When an In atom (neighbours O at 2.12, 2.15, 2.17, 2.20 and 2.23 Å; nearest metal Zn at 3.17 Å; 4.34 Å from the defect) at interstitial H (charge 0; as H on metal; nearest metals Zn at 1.7 Å, Ga at 2.0 Å, Zn at 3.3 Å, Zn at 3.7 Å and In at 3.7 Å) in a-InGaZnO4 (low density, 4.75 g/cc) is calculated with HSE06 on r2SCAN geometries (remark: a learned potential made the glass; the structure isn't a minimum in HSE06; this form is never the stable one in HSE06), the s-projected atomic spin population (PAW sphere) is -0.002 electrons, the on-site p spin magnetisation within the PAW radius is 0.000 electrons and the atomic d spin population ρ_d within the PAW radius is 0.000 electrons.